{"formula": "L12 GaFe3", "case": "(1 1 1)-oriented surface, 8.3 Å slab", "xc": "GGA-PBE", "density of states within about 0.2 eV of the Fermi level [states/eV per atom]": 0.953, "spin polarisation near the Fermi level [%]": -30.88, "largest spin moment on one atom [μB]": 2.409}